| Formula | Space group | Theory | rms displacement of Zn along c at 298 K [angstrom] | Zn RMS displacement ⊥ c at 298 K [angstrom] | rms displacement of Zr along c at 298 K [angstrom] | Zr RMS displacement ⊥ c at 298 K [angstrom] | rms displacement of F along c at 298 K [angstrom] | F RMS displacement ⊥ c at 298 K [angstrom] |
|---|---|---|---|---|---|---|---|---|
| ZnZrF6 | R-3, No. 148 | r2SCAN | 0.092 | 0.097 | 0.085 | 0.090 | 0.137 | 0.133 |